Calculated properties

Formula  Symmetry  Case  Functional  Remark  Result
bare TiN(100)  -  surface Ti atom (bonded to 5 N, and to Cl of the adsorbate; level with the adsorbate-free surface's top heavy atom; one of 4 alike) beside intact adsorbed TaCl5, coverage 0.86 per nm²  RPBE ΔSCF on r2SCAN+rVV10 geometries  its lab check passed, but had no case like this; its calibration, in a metal, may not carry over  Ti 2p3/2 core-level binding energy relative to EF (calibrated against one experimental peak) 454.92 eV
gas-phase oxidative-addition pathway from CuCl + H2O to CuH(OH)Cl  -  -  transition-state theory with Eckart tunneling on r2SCAN-D4//ωB97X-D3(BJ)  the same calculation in ωB97M-V missed its lab check on rates; needs a change of spin, so may be far slower; may be far slower at low pressure; a path in another spin may be far faster  triplet-channel log₁₀[k∞(100 °C)/(cm³ molecule⁻¹ s⁻¹)] -41.1; triplet-channel log₁₀[k∞(200 °C)/(cm³ molecule⁻¹ s⁻¹)] -34.9; triplet-channel log₁₀[k∞(300 °C)/(cm³ molecule⁻¹ s⁻¹)] -30.8; triplet-channel log₁₀[k∞(400 °C)/(cm³ molecule⁻¹ s⁻¹)] -27.8
B-substituted Al0.67Sc0.33N in the layered hexagonal phase, kept flat, with B at 8.33% cation-site occupancy  -  +3% biaxial strain relative to the wurtzite phase's (0001) plane, one Al28Sc16B4N48 SQS cell  r2SCAN+rVV10  -  effective coordination number (ECN) of N 3.5; average bond length of N 1.874 Å
the reaction SiF2CH3* → SiFCH3* + F* on Si-terminated C49-TiSi2(021) (axes a < c < b)  -  -  harmonic transition-state theory on r2SCAN+rVV10//rev-vdW-DF2  the same calculation in rev-vdW-DF2 missed its lab check on barriers  log10(kf/s⁻¹) at 200 °C 2.9; log10(kf/s⁻¹) at 300 °C 4.6; log10(kf/s⁻¹) at 400 °C 5.8; log10 kb (s⁻¹ per site, unit coverages) at 300 °C 5.6
reaction Cu(dmap)* → Cu(CH3N(CH3)CH2CH(CH2)O)* + H* on Al-terminated θ-CuAl2(001)  -  dmap: 1-dimethylamino-2-propoxide  harmonic transition-state theory on RPBE//rev-vdW-DF2  -  log10(kf/s⁻¹) at 200 °C -3.3; log10(kf/s⁻¹) at 300 °C -0.4; log10(kf/s⁻¹) at 400 °C 1.6; log10 kb (s⁻¹ per site, unit coverages) at 300 °C 1.3
a-InGaZnO (In:Ga:Zn = 2:1:2)  -  In atom (bonded to 5 O and 1 H; to 6 O without the defect; 1.88 Å from the defect) at an O vacancy holding two H (charge 0; as two H on metals; the missing O was bonded to 3 In and 1 Ga; nearest metals Ga at 1.9 Å, In at 2.3 Å, In at 2.6 Å, In at 2.6 Å and Ga at 3.3 Å)  HSE06 on r2SCAN geometries  such values missed their lab check, which had only other elements; a learned potential made the glass  C_Q(¹¹⁵In) -230 MHz
one excess Cu atom in amorphous carbon hydrogenated to 36 at.% H  -  charge: +1, configurational average over supercells  DD-PBE0 on r2SCAN geometries  not checked against measurements; the glass is a bond-switching model  Em (10 Å, from lowest-energy site) 2.01 eV
Ruddlesden-Popper-type Sr2TiO4  -  I4/mmm phase under 0% (001) epitaxial strain, Ruddlesden-Popper aristotype axes chosen so that a ≤ b  GGA-PBEsol  the same calculation in r2SCAN+rVV10 missed its lab check; r2SCAN+rVV10 missed a lab check of how strain shifts anatase's soft mode  soft-mode frequency (E ∥ a) 125 cm^-1; b-axis soft-mode frequency 125 cm^-1; soft TO mode frequency for E ∥ c 212 cm^-1; a-axis soft-mode contribution normalized to the a-axis ionic dielectric constant 0.80; fraction of the b-axis ionic permittivity due to the soft mode 0.80; fractional soft-mode contribution to ε_ion along c 0.32
2H-WS2  P63/mmc  Sb on S's site, with the pure elements as reservoirs  rev-vdW-DF2 with HSE06 band edges  not converged with the cell's size; not checked against measurements  defect formation enthalpy with the Fermi energy at midgap 2.24 eV; equilibrium charge state for a mid-gap Fermi level -1 e
bare Ru(0001)  -  reaction HfCl4 → HfCl3* + Cl* at a full inhibitor layer of trimethoxy(propyl)silane (bound by Si(nPr)(OMe)3 → SiC6H15O3* + ½ H2; 1.9 per nm²), 1.57 nm² cell  r2SCAN+rVV10  not checked against measurements; from a constrained structure, not a true saddle; the inhibitors move aside, over an unknown barrier; the top may be a constrained point on the way into the layer  ETS − E(separated reactants) -0.35 eV; ΔETS = ETS(with inhibitor) − ETS(without inhibitor), best site on each surface 2.46 eV
atomic Cl adsorbed on a free monolayer of MoS2, with one top S in 16 missing  -  surface coverage 0.72 /nm²  r2SCAN+rVV10  -  Q_Bader(adsorbate), net -0.54 e; adsorption-induced vacuum level shift -0.05 eV; absolute Hirshfeld spin moment of the adsorbate 0.10 Bohr magnetons
monoclinic ZrO2  P21/c  Fe on Zr's site, charge 0, spin 2, about C1 symmetry, nucleus: Fe with 6 O at 1.82 to 2.31 Å, part of the defect and with the most spin  HSE  transition-metal guests' couplings missed their lab check; the ground state is unsure; the orbital term is left out, and may be large  ⁵⁷Fe hyperfine principal value of smallest magnitude -9.55 MHz; principal component of the ⁵⁷Fe hyperfine tensor (second largest in magnitude) -17.7 MHz; principal ⁵⁷Fe hyperfine coupling constant of largest magnitude -18.9 MHz; core-polarization contribution to the ⁵⁷Fe isotropic hyperfine coupling constant -32.2 MHz
the reaction CH3CC* → CH3C* + C* on Ir(111)  -  -  RPBE//rev-vdW-DF2  not checked against measurements  ΔE_rxn (species adsorbed separately) -0.67 eV
gas-phase ion-pair dissociation e⁻ + CrO2F2 → CrO2F⁺ + F⁻ + e⁻  -  -  r2SCAN-D4//ωB97X-D3(BJ)  not checked against measurements  reaction threshold energy from thermochemistry at 0 K 12.22 eV
MnP-type NiSi(010) / NaCl-type TiN(111) (7 atomic planes, Ti-terminated) / MnP-type NiSi(010) junction  -  films in order from the bottom, supercell of 4/15/4 surface cells, strained ≤ 3.7% to match, close-packed rows of each film at 5° then 5° to those of the film below  r²SCAN  an idealized interface  area-normalized net Bader charge of the bottom NiSi slab -7.0 e/nm²; net sheet charge density of the TiN (Bader partitioning) 14.0 e/nm²; Bader net charge per unit area, upper NiSi -7.0 e/nm²
amorphous Ga2O3  -  O atom (bonded to 3 Ga; 3.96 Å from the defect) (the lower in coupling of 2 such) at an O vacancy (charge +2; the missing O was bonded to 3 Ga; nearest metals Ga at 1.7 Å, Ga at 2.0 Å, Ga at 2.0 Å, Ga at 3.0 Å and Ga at 3.5 Å)  r²SCAN  such values missed their lab check; a learned potential made the glass; includes a lasting rearrangement of the glass  electric quadrupole coupling constant C_Q of the O-17 nucleus 4.17 MHz; electric-field-gradient (EFG) asymmetry η 0.53
the gas-phase dissociation SnEtCl2 → SnEtCl + Cl  -  -  PBE0-D3(BJ)//ωB97X-D3(BJ)  not checked against measurements  D_0 2.71 eV
Ta(NH3)I2(ads) → Ta(NH2)I2(ads) + H(ads) on ε-TaN(10-11) (N termination)  -  -  RPBE//rev-vdW-DF2  the barrier may be too low, as DFT didn't follow the whole path; the barrier may be far too high, as the path may not begin at the reactant's lowest pose  activation energy from the adsorbed reactant 1.21 eV
gaseous Cr(PF3)6  -  -  ωB97M-V//PBE0-D3(BJ)  -  ground-state 2S+1 1
lone W ad-atom on Pd(111)  -  -  transition-state theory on r2SCAN+rVV10 with PBEsol's prefactor  this method missed its lab check on barriers; the slab's magnetism may be an artefact  jump rate per path along the easiest diffusion direction at 25 °C 8.5e+10 s⁻¹
a-Al2O3 (7.2 OH/nm²)  -  reaction OH* + APTES → C9H22NO3Si* + H2O (APTES = (3-aminopropyl)triethoxysilane), in-plane cell area 1.11 nm², pressure of the gas 10 Pa  transition-state theory on rev-vdW-DF2//r2SCAN+rVV10  this method missed its lab check on sticking probabilities; a lower path may exist; crowded by its periodic images; one patch of a glass that a learned potential made; the slab has a lower form; with estimated vibrations  lg(k/s⁻¹) for the reaction starting from the adsorbed state, 250 °C -2.1
coherent epitaxial Ni film on Re(0001)  -  -  rev-vdW-DF2  the same calculation in r2SCAN+rVV10 missed its lab check on wetting  incremental formation energy per atom of layer 1 vs. unstrained bulk metal (negative values indicate wetting) -0.16 eV; differential formation energy per atom of monolayer 2 (reference: unstrained bulk metal) 0.29 eV; differential formation energy per atom of monolayer 3 (reference: unstrained bulk metal) 0.26 eV; Δγ = (EML/sub − E_sub − N E_bulk)/A -0.39 J m⁻²; energy per atom to bury the first monolayer beneath the top substrate layer 0.66 eV
Rh self-adatom on Rh(110)  -  -  transition-state theory on PBEsol  the same calculation in r2SCAN+rVV10 missed its lab check on barriers; functionals disagree on its spin  per-path rate constant for hopping in the direction with the second-lowest barrier at 25 °C 2.2e-16 s⁻¹; per-path rate constant for hopping in the direction with the second-lowest barrier at 100 °C 8.6e-11 s⁻¹; per-path rate constant for hopping in the direction with the second-lowest barrier at 250 °C 0.00021 s⁻¹; per-path rate constant for hopping in the direction with the second-lowest barrier at 400 °C 0.71 s⁻¹
organosilicate glass (SiCOH) with two methyl groups to three Si  -  -  DD-PBE0 on r2SCAN+rVV10 cells  the glass is a bond-switching model  calculated bandgap including band-tail states 9.95 eV